tetragonal Sn2CuIn (P4/mmm), cell parameters taken from Ag2CuIn by HSE06 -> frequency of the lowest Γ-point optical mode (negative values denote imaginary frequencies) 38.24 cm-1